Computed values

Q: What does r²SCAN give for interstitial Fe in SrGd2O4 in Pnma?
A: The binding energy of one added Fe atom is -4.39 eV, the volume that one added Fe atom takes up is 22.5 Å³ and the change of the cell's net moment with one Fe atom added is 2 μB.

Task: estimate the r²SCAN result for Co₁₂Ce₂Si₇ in #174.
Answer: volume 12.6 Å³/atom

Task: estimate the HSE06 result for PdCd₇Hg₈O₁₆ in #12.
Answer: largest atomic moment 1.35 μB and magnetisation 0.04 T

Q: What does r²SCAN+rVV10 give for Zn₃Hf₅ in #123?
A: The calculated band gap is 0.00 eV.

Q: What does r²SCAN give for RhYGe₂ in #71?
A: The volume is 18.8 Å³/atom.

Q: What does r²SCAN give for Ir₄SrB₄ in #86?
A: The density is 12.75 g/cm³, the energy above competing phases is -9 meV/atom, the cohesive energy is 6.65 eV/atom and the states at Fermi level is 0.51 per eV per atom.

Q: What does r²SCAN give for the (131) surface of Ga₂CuBa₃ in #15?
A: The surface energy is 0.53 J/m2.

Q: What does r²SCAN+rVV10 give for CaAg2Bi2 in Cmcm?
A: The mean energy of a set of vacancies is 0.73 eV.